Simulation summary

formula	symmetry	method	remark	result
In3Mg3PtRh2	P-62m	LDA	-	calculated band gap 0.0 eV
Cd2SnSiP4	I-42m	PBEsol	doubtful: the gap is so narrow that the bands may be inverted	hole mass (harmonic mean over directions) 0.115 m_e